Calculations on MnSb2 (Pa-3) with PBEsol+DMFT yield a largest lasting moment of a d shell in the paramagnet of 3.156 μB and a largest instantaneous moment of a d shell of 3.355 μB.
With PBEsol+DMFT, we obtain for a neutral S vacancy (2-fold site) in MnBi₂GeS₆ (R3) (30-atom supercell) (remark: not the ground state; doubtful: the cells may differ in a second way, such as a distortion that only some of them made, so their differences needn't come from the stated change) a largest lasting moment of a d shell in the paramagnet of 4.634 μB and a largest instantaneous moment of a d shell of 4.676 μB.
Calculations on Ir substituting for Co in AgCoF₄ (Cmmm) (substitution level 1/4) with PBEsol+DMFT (remark: not the ground state; doubtful: the run may have ended in a false, metastable or unconverged electronic or spin state) yield a largest lasting moment of a d shell in the paramagnet of 2.878 μB and a largest instantaneous moment of a d shell of 2.899 μB.
Calculations on TiIr₂RhAl₄(112̄0) surface (R3̄m) (6.4 Å thick film) with PBEsol+DMFT (remark: not the ground state) yield a largest lasting moment of a d shell in the paramagnet of 0.548 μB, a largest instantaneous moment of a d shell of 1.711 μB and a mass enhancement of the quasiparticles of 1.207.
With PBEsol+DMFT, we obtain for the (100) surface of SrMnNiGe2 (I-4m2) (4.1 Å film) a largest lasting moment of a d shell in the paramagnet of 3.548 μB and a largest instantaneous moment of a d shell of 3.679 μB.
With PBEsol+DMFT, we obtain for Mg substituting for Cu in Ag₂CuAlSe₄ (I4̄) (substitution level 1/4) a largest lasting moment of a d shell in the paramagnet of 0.024 μB and a largest instantaneous moment of a d shell of 0.407 μB.
Calculations on MnNi6Zn (P4/mmm) with PBEsol+DMFT yield a largest lasting moment of a d shell in the paramagnet of 3.242 μB and a largest instantaneous moment of a d shell of 3.476 μB.
With PBEsol+DMFT, we obtain for Ge substituting for Co in hcp Co (P63/mmc) (4.17% Ge) a largest lasting moment of a d shell in the paramagnet of 0.658 μB and a largest instantaneous moment of a d shell of 1.588 μB.